According to r2SCAN molecular dynamics, the recoil ejection of F from the surface of fluorinated Al2O3(0001) (α phase) with bridging F at 15.3 per nm² (kick 25° from the outward normal at a random open azimuth to the outermost F, which has 2 F-Al bonds to the surface, 1.37 nm² cell at 0 K, single trajectory after a 9.549 eV recoil) has a potential energy change at 67.68 fs of 7.78 eV.

According to rev-vdW-DF2 on r2SCAN+rVV10 geometries, the reaction Si-O + HBr → Si-Br + H-O of one molecule with one Si-O bond in fluorinated silicate glass (SiOF) containing 7 at.% F (Si36F8O68 cell) (single bond of length 1.62 Å chosen for a low saddle-point energy, nearest neighbours 1 F and 3 O for the attacked Si and 2 Si for the leaving O, angle at the latter 122°) (remark: not checked against measurements; the glass is a bond-switching model) has an initial-state energy (molecule next to the bond) referenced to the free gas and the bare glass of 0.12 eV.

At the HSE06 level, the point defect Pb(Mo) in 2H-molybdenum(IV) selenide [P63/mmc, #194] (remark: this charge state isn't settled) shows a shortest Pb–Se bond length, q = -4 of 2.74 angstrom and a Δr(Pb) from the lattice site, q = -4 of 0.07 angstrom.

According to HSE06, B on Al's site next to interstitial N in wurtzite AlN [P63mc] (charge 0, spin 1/2, about Cs symmetry, nucleus: Al with 4 N at 1.88 to 1.91 Å, 4.21 Å from the atom with the most spin, mean of 2 alike) (remark: the isotropic part lacks core polarization) has a ²⁷Al principal hyperfine constant Aii (smallest in magnitude) of 4.22 MHz, a ²⁷Al principal hyperfine constant Aii (middle in magnitude) of 4.44 MHz and a largest-magnitude principal value of the ²⁷Al hyperfine tensor of 6.07 MHz.

According to r2SCAN with a full core hole, an O atom (neighbours Zn at 1.97 Å (which has 4 O), Zn at 1.98 Å (4 O), Zn at 2.09 Å (4 O), In at 2.10 Å (6 O)) in amorphous indium-zinc oxide (1:5 In:Zn) (defect-free quenched configuration #6, spectral broadening 1 eV, measured ZnO peak used as the energy calibration standard) (remark: such values missed their lab check; a learned potential made the glass) has a rising-edge energy at 0.25 Mb in the O K-edge absorption spectrum of 532.13 eV, an O K-edge XAS centroid (528–548 eV) of 538.67 eV, a X-ray absorption peak energy Ep (O K edge, 1st of 4 peaks) of 533.7 eV, an energy of the 2nd of 4 maxima in the oxygen K-edge X-ray absorption spectrum of 537.9 eV, a position of the 3rd of 4 oxygen K-edge X-ray absorption peaks of 543.5 eV and a X-ray absorption peak energy Ep (O K edge, 4th of 4 peaks) of 547.2 eV.

According to r2SCAN+rVV10, the band of the free S-H stretch of hydrogen-bonded SH2 bonded to Zn (mixed with the S-H stretch of SH bonded to Zn; one mode per cell) on one-third dissociated H2S monolayer on zinc-blende ZnS(110) (one molecule per surface Zn, fragments SH and H) (cell area 1.2 nm²) (remark: rough for a hydrogen-bonded group) has an anharmonic frequency (Morse estimate) of 2539 1/cm.

According to r2SCAN on HSE06 geometries, the Si(Hf)-V(Hf) complex in zircon-type hafnium(IV) silicate (charge -1, spin 1/2, about C1 symmetry, nucleus: O with 1 Si at 1.70 Å and 1 Hf at 2.36 Å, with the most spin) has a ¹⁷O quadrupole coupling constant of -12.9 MHz and a Voronoi spin population of the atom of 0.785 electrons.

At the HSE06 level, Ir on Al's site in Al2SbAs [P-4m2] (an ordered alloy) shows an emission bandwidth at 300 K for electron capture by a center of charge +1 of 0.24 eV.

According to PBEsol ΔSCF on r2SCAN+rVV10 geometries, a surface N atom (bonded to 2 H and Si, and to Hf of the adsorbate; donating an H bond to N; 0.1 Å below the adsorbate-free surface's top heavy atom; one of 3 alike) beside the adsorbed product of the step Hf-N-H* + Si2Cl6 → Hf-N-Si(SiCl3)Cl2* + HCl (earlier: HfCl4 binds at N-H and loses Cl as HCl, then NH3 replaces the grafted group's Cl with NH2, releasing HCl (three times); SiCl3 = trichlorosilyl) on β-Si3N4(0001) with 6.0 NH2 and 6.0 NH per nm² (coverage 0.67 per nm²) (remark: its lab check passed, but had no case like this; the product may have lower forms) has a BE(N 1s) relative to E_vac of the surface prior to adsorption (single-line experimental calibration) of 402.41 eV and a binding energy offset of the nitrogen 1s photoemission peak from the substrate's own peak of 1.86 eV.

According to rev-vdW-DF2 on r2SCAN+rVV10 geometries, the reaction Sn-O + HCl → Sn-Cl + H-O of one molecule with one Sn-O bond in glassy SnO2 (for one representative 2.05 Å Sn–O bond, attacked Sn coordinated by 6 O, leaving O by 3 Sn, at 102° and 130° to the breaking bond) (remark: the same calculation in r2SCAN+rVV10 missed its lab check on reaction energies; a learned potential made the glass; other bonds change too; the search is unsure in glasses with a metal; the molecule falls apart with no barrier; includes a lasting rearrangement of the glass) has a ΔrE relative to the infinitely separated molecule and glass, negative if exoergic of 2.51 eV.

According to RPBE, W substituting for Cu at the (112)[1-10] symmetric tilt grain boundary in θ-CuAl2 (1.21 at/nm² of solute) (remark: not checked against measurements; may include another fault beside the boundary; a lower structure may exist) has a segregation energy at the most favorable site relative to the corresponding bulk CuAl2 site, negative if segregating of -0.71 eV.

According to LC-ωPBE-D3(BJ)/SMD//B3LYP-D4, the Si-N cleavage reaction in the SiN_x wet etch by aqueous H3PO4 (model cluster SiF3-NHSiH3) (microsolvated with 1 extra explicit H₂O, c(etchant) = 1 mol L⁻¹, associative mechanism, an alternative to the lowest path found) (remark: this method missed its lab check; ωB97M-V's Si-N barriers are far below those from measured etch rates) has an overall free-energy barrier ΔG‡ (25 °C, largest climb from the reactants or any earlier minimum) of 57.1 kJ/mol.

At the PBEsol ΔSCF on r2SCAN geometries level, the B(Si)-C(N) complex in sinoite (disilicon dinitride oxide) (charge 0, atom: Si with 1 O at 1.62 Å, 2 N at 1.71 to 1.72 Å and 1 C at 1.87 Å, 1.9 Å from the defect) (remark: such values missed their lab check; the frozen core may make Si's shifts 10 to 20% too large; less sure, as charge may have moved towards the hole) shows a Si 2p core-electron binding energy shift (ΔCEBE) relative to the pristine lattice of -0.36 eV.

At the r2SCAN on HSE06 geometries level, the Be(Si)-Be(Si) complex in 4H-carborundum [P63mc, #186] (4H polytype, charge -1, spin 1/2, on the hexagonal site of Si and the hexagonal site of Si, about C1 symmetry, nucleus: Si with 4 C at 1.86 to 1.90 Å, 1.86 Å from the atom with the most spin) (remark: the isotropic part lacks core polarization) shows an isotropic part of the ²⁹Si hyperfine tensor of 23.2 MHz and a ²⁹Si anisotropic HFCC A_aniso (A∥ = A_iso + 2A_aniso) of 0.81 MHz.

According to LDA, an α-In2Se3-type In2Se2Te monolayer ordered Se-In-Se-In-Te upward (whole-cell coherent switching with frozen lattice, polar form: 4-fold metal down) (remark: not checked against measurements; rough, as the gap is nearly or fully closed; the gap closes away from the polar form, so it's sensitive to the k-mesh) has an energy barrier to reverse the polar form of 66.73 meV per 5-atom cell and a barrier for switching back from the reversed form of 63.29 meV per 5-atom cell.

According to transition-state theory on r2SCAN+rVV10, the etch step (*GeH)(*Si)2Si(OH) + H2O(g) → (*GeH)(*Si)Si(OH)2 + *SiH (H2O breaking the Si-Si back bond) on Si0.5Ge0.5(100) with Si–Ge dimers carrying OH on Si and H on Ge, on alternate sides of the row (initial Si coordination: O at 1.66, Si at 2.35, Si at 2.37, Ge at 2.47 Å, lateral cell area 1.22 nm²) (remark: this method missed its lab check on barriers; one random arrangement of the alloy) has a log10 of the reaction rate per free site (s⁻¹) from the gas at 1 Torr and 25 °C of -15.2, a log10 of the reaction rate per free site (s⁻¹) from the gas at 1 Torr and 250 °C of -8.0, a log10 of the reaction rate per free site (s⁻¹) from the gas at 1 Torr and 600 °C of -4.0, a log10 of the rate constant (s⁻¹) from the adsorbed state at 25 °C of -15.1, a log10 of the rate constant (s⁻¹) from the adsorbed state at 250 °C of -3.6 and a log10 of the rate constant (s⁻¹) from the adsorbed state at 600 °C of 2.5.

At the r2SCAN level, an O atom (bonded to 3 In at 2.07 to 2.17 Å) in amorphous InGaZnO_x (In/Ga/Zn molar ratio 2/1/1) (quenched, defect-free, sample ID 8) (remark: such values missed their lab check; a learned potential made the glass) shows a C_Q(¹⁷O) of 5.38 MHz and an EFG tensor asymmetry of 0.29.

According to r2SCAN+rVV10//rev-vdW-DF2, the reaction CH3CH2I* → CH2CH2I* + H* on Ir(111) precovered with 2.9 CH2CHCH2 per nm² (1.03 nm² cell) (remark: the same calculation in rev-vdW-DF2 missed its lab check on clean surfaces' barriers; the layer rearranges into a higher form than its reference, and a lower one may exist; any barrier to entering the layer is left out; further bonds break past the saddle) has a transition-state energy relative to the gas-phase reactant of -0.62 eV.

At the RPBE at r2SCAN's lattice level, Mg on Zr's site next to N on O's site in monoclinic ZrO2 [P21/c] (charge +2, at a 3-fold site of O, C1 symmetry, local vibrational mode: the highest of 2, mainly a stretch of O-N) (remark: its lab check passed, but had no case like this) shows a harmonic wavenumber of 1132 1/cm.

At the HSE06 on r2SCAN+rVV10 geometries level, wurtzite Al0.75Sc0.25N doped with O (6.25% of anion sites), charge-compensated by cation vacancies (2.08% of cation sites) ((0001) film, -3% biaxial strain, one Al35Sc12N45O3 SQS, lowest-barrier unconstrained switching path found, 48 f.u.) (remark: not checked against measurements) shows a polarisation switching barrier of 75.4 meV per formula unit.

According to ωB97M-V/SMD//B3LYP-D4, the second intermediate in Mo–O bond cleavage of MoO2(OH)-OMoO2OH (MoO3 cluster model) by H3PO4 in water (no further explicit waters, etchant at 1 mol/L, a path on which the metal first binds the new group; at this point: with the bond whole and a new group other than water on the metal) has a Wiberg bond index (WBI) for the Mo-O bond to the departing group of 0.10, an IAO charge on the central Mo atom of 1.94 e and a leaving O atom charge (IAO) of -0.80 e.

At the r2SCAN+rVV10 level, a free-standing (0001) film of 6 cation layers cut from wurtzite (P63mc) GaN (2×2 cell, with 4 × (OH⁻ added on the positive face and H⁺ added on the negative face) per 35 Å² cell) (remark: not checked against measurements; the relaxation didn't fully converge) shows a Δd_1,2/d_bulk (cation layers counted from the positive-polarization face) of 16.6 %, a Δd_2,3/d_bulk (cation layers counted from the positive-polarization face) of 0.0 %, a Δd_3,4/d_bulk (cation layers counted from the positive-polarization face) of 0.6 %, a Δd_4,5/d_bulk (cation layers counted from the positive-polarization face) of 0.6 % and a Δd_5,6/d_bulk (cation layers counted from the positive-polarization face) of 0.8 %.

At the HSE06 level, the point defect Cr(Hf) in ordered Hf0.5Zr0.5O2 [Pc, #7] (polar orthorhombic phase, Hf and Zr in alternate (001) planes, charge +1, spin 1/2, about C1 symmetry, nucleus: Zr with 7 O at 2.03 to 2.30 Å, 3.33 Å from the atom with the most spin) (remark: not checked against measurements; may be spin-contaminated) shows a CQ(⁹¹Zr) of -31.6 MHz and an asymmetry parameter of the electric-field-gradient (EFG) tensor of 0.73.

According to HSE06 on r2SCAN+rVV10 geometries, Hf0.5Zr0.5O2 + 9.38 at.% Al + 9.38 at.% V (cation basis), orthorhombic Pbca, antipolar (0 GPa, Hf13Zr13Al3V3O64 quasirandom supercell, single configuration) (remark: not checked against measurements) has a theoretical Eg (counting any defect levels) of 3.16 eV.